At the r2SCAN + T-matrix and Boltzmann transport level, Sn on C's site in 4H-SiC (P63mc) (4H polytype, hexagonal (h) C site, charge +1, 1 unpaired electron, no free-carrier scattering, 1e20 defects/cm³) (remark: this method missed its lab check on dopants that give free carriers; leaves out scattering by the defect's spin or reorientation; rough, as its electronic state depends on the k-points) shows an average phonon-defect scattering rate at 2 THz due to the mass difference only of 1.3 ns⁻¹, an average phonon-defect scattering rate at 3 THz due to the mass difference only of 11 ns⁻¹, an average phonon-defect scattering rate at 4 THz due to the mass difference only of 78 ns⁻¹, an average phonon-defect scattering rate at 6 THz due to the mass difference only of 310 ns⁻¹, an average phonon-defect scattering rate at 8 THz due to the mass difference only of 79 ns⁻¹ and an average phonon-defect scattering rate at 12 THz due to the mass difference only of 76 ns⁻¹.